[PET-OMAD-S (machine-learned potential)] ordered Hf0.25Zr0.25Ti0.5N (I4/mmm): heat of formation = -1.91 eV atom⁻¹
[PBEsol] CuIn2PS2 (I-4m2): heat of formation = -0.40 eV atom⁻¹